First-principles data

r2SCAN+rVV10//rev-vdW-DF2 gives solid Al3(OMe)3Cl6 (4 formula units per primitive cell of the P21/c molecular crystal) (remark: the same calculation in rev-vdW-DF2 missed its lab check on differences between like compounds; melting and decomposition are ignored) a log₁₀(P$_{sat}$/Pa) at 25 °C of -3.3, a log₁₀(P$_{sat}$/Pa) at 75 °C of -0.4, a log₁₀(P$_{sat}$/Pa) at 125 °C of 1.8, a log₁₀(P$_{sat}$/Pa) at 175 °C of 3.5 and a subl. temp. (VP = 1 mmHg) of 407 K. DD-r2SCAN predicts that substitutional beryllium on the carbon site in 4H-SiC (P6$_{3}$mc, hexagonal) (k configuration on the C sublattice, M(q = +1) = 3 μ_B, M(q = 0) = 2 μ_B) (remark: one charge is never the lowest (negative U); the same atoms are lower as another defect; the spin is unsure; such values missed their lab check) has an emission linewidth at 0 K for electron capture by the +1 charge state of 0.39 eV and a full width at half maximum of the emission band at 0 K for hole capture at charge 0 of 0.40 eV. optB88-vdW//r2SCAN+rVV10 gives the reaction MoO2Cl2 → MoO2Cl2* (between the inhibitors) at a full inhibitor layer of acetylacetone (enol) (bound by Hacac → C5H7O2* + ½ H2; 3.4 per nm²), less one molecule per cell, on clean (100) surface of TiN (supercell area of 1.78 nm²) (remark: not checked against measurements; the adsorbed precursor is ionized, so this holds only at about one per cell; the top may be a constrained point on the way into the layer) a reaction barrier from the adsorbed state of 0.16 eV. HSE06 on r2SCAN+rVV10 geometries gives antipolar orthorhombic Hf$_{0.5}$Zr$_{0.5}$O$_{2}$ (Pbca) with 3.12 cat.% Gd, 3.12 cat.% Sc and charge-compensating oxygen vacancies (1.56% of O sites) (fully relaxed, single Hf$_{15}$Zr$_{15}$GdScO$_{63}$ SQS) (remark: not checked against measurements; 4f levels left out) a HOMO energy relative to the polar Pca2_1 phase, anion-aligned of -0.09 eV and a CBM relative to the polar Pca21 phase's CBM, anion-aligned of 0.13 eV. hybrid DFT (HSE06) predicts that interstitial palladium in GaN (ground-state configuration along the migration path) (remark: not checked against measurements) has a relaxation volume in charge state 0 of 20.5 Å^3. r2SCAN-D4//PBE0-D3(BJ) predicts that the gas-phase reaction InCl3(NH2Me) → InCl3 + MeNH2 (remark: this method missed its lab check) has a bond dissociation energy at 298 K (as an enthalpy) of 136.2 kJ mol⁻¹. harmonic transition-state theory on rev-vdW-DF2 predicts that Mo(NH$_{3}$)F* → MoF* + NH$_{3}$* on the Mo/N-terminated β-Mo$_{2}$N(001) surface (remark: this method missed its lab check on barriers; the program warned about an electronic state) has a log₁₀(k_−1/s⁻¹), reverse step, per site with θ = 1 for each reacting adsorbate, T = 300 °C of 6.5. hybrid DFT (HSE06) predicts that substitutional beryllium on the silicon site in α-quartz SiO$_{2}$ (remark: this charge state isn't settled) has a nearest-neighbour Be–O distance, charge state +3 of 1.52 Å, a magnitude of the Be displacement from its lattice site for defect charge +3 of 2.22 Å, a nearest-neighbour Be–O distance, charge state +2 of 1.45 Å, a magnitude of the Be displacement from its lattice site for defect charge +2 of 1.82 Å, a nearest-neighbour Be–O distance, charge state 0 of 1.55 Å and a magnitude of the Be displacement from its lattice site for defect charge 0 of 0.06 Å. PBE0-D3(BJ) gives the gas-phase reaction Zr(NMe2)4 + H2O → Zr(NMe2)3(OH) + HNMe2 (remark: not checked against measurements; the reactants first form a complex; the barrier from the reactants' complex may be much higher) an enthalpy of activation, ΔH‡, at T = 298 K for a single step, with separated reactants as the zero of enthalpy of -31.8 kJ mol⁻¹ and a ΔS^‡ of the elementary step at 298 K and 1 bar, vs. separated reactants of -159 J/(mol K). HSE06-D3//r2SCAN+rVV10 gives adsorbed NH$_{2}$ on an unsupported MoS$_{2}$ monolayer (0.72 intact molecules per nm²) (remark: not checked against measurements) an electronic adsorption energy ΔE$_{ads}$, exothermic negative of -0.20 eV. RPBE//rev-vdW-DF2 predicts that the (112) facet of tetragonal MoSi$_{2}$, Si-terminated, with adsorbed SiH$_{3}$ (A = 1.24 nm²) (remark: not checked against measurements) has an average formation energy per adsorbed species at 0.8 per square nanometre, relative to SiH$_{4}$ and H$_{2}$ in the gas phase of -0.51 eV, an average formation energy per adsorbed species at 2.4 per square nanometre, relative to SiH$_{4}$ and H$_{2}$ in the gas phase of -0.44 eV, an average formation energy per adsorbed species at 3.2 per square nanometre, relative to SiH$_{4}$ and H$_{2}$ in the gas phase of -0.41 eV, an average formation energy per adsorbed species at 4.8 per square nanometre, relative to SiH$_{4}$ and H$_{2}$ in the gas phase of -0.28 eV, an average formation energy per adsorbed species at 5.6 per square nanometre, relative to SiH$_{4}$ and H$_{2}$ in the gas phase of -0.13 eV and an average formation energy per adsorbed species at 6.5 per square nanometre, relative to SiH$_{4}$ and H$_{2}$ in the gas phase of 0.02 eV. ωB97M-V//PBE0-D3(BJ) gives the gas-phase reaction Al(NEt2)3 → AlH(NEt2)2 + EtN=CHMe (remark: not checked against measurements) an enthalpy of activation at 298 K (one step) of 153.8 kJ mol⁻¹, a single-step barrier height in Gibbs free energy at 298 K and 1 bar of 156 kJ mol⁻¹, a single-step barrier height in Gibbs free energy at 500 K and 1 bar of 157 kJ mol⁻¹ and a single-step barrier height in Gibbs free energy at 700 K and 1 bar of 158 kJ mol⁻¹. r2SCAN+rVV10 predicts that the reaction Hf(NMe2)4 → Hf(NMe2)3* + NMe2* (Hf(NMe2)4 = tetrakis(dimethylamido)hafnium) at a full inhibitor layer of aniline (bound by aniline → C6H6N* + ½ H2; 2.0 per nm²) on clean Co(0001) surface (supercell area of 1.47 nm²) (remark: the inhibitors move aside, over an unknown barrier) has a partial charge of the reacting Co atom at the transition state from Bader analysis of 0.12 e, a partial charge of the reacting Hf atom at the transition state from Bader analysis of 2.44 e and a partial charge of the reacting N atom at the transition state from Bader analysis of -1.17 e. DFT-PBEsol gives the band of the antisymmetric Si-H stretch of SiH2 bonded to Ge and Si (one mode per cell) at the reacting site after the step Si2H6(g) → Si2H5* + H* (at neighbouring atoms of two dimers in one row (bare Si and bare Ge)) on silicon (001) (clean, 2x1 reconstruction) (simulation cell of 2.4 nm²) (remark: the product may have lower forms) a mean length of the bonds involved in the stretch of 1.499 Å. RPBE//rev-vdW-DF2 gives the reaction CH3C(C)CHCC* → CH3C(C)CHC* + C* on Ru(0001) (remark: not checked against measurements) an energy of reaction with all species adsorbed separately of -0.59 eV. r2SCAN-D4//ωB97X-D3(BJ) gives the reactant complex (RC) of WCl$_{5}$(g) + SiH(OSiH$_{3}$)$_{3}$(g) → W(Si(OSiH$_{3}$)$_{3}$)Cl$_{4}$(g) + HCl(g) (doublet; second reactant: a molecular model of a hydride; surface modeled: silica) (remark: not checked against measurements; strong spin-orbit coupling is left out) a H − H(separated reactants) at 298 K of -44.4 kJ mol⁻¹.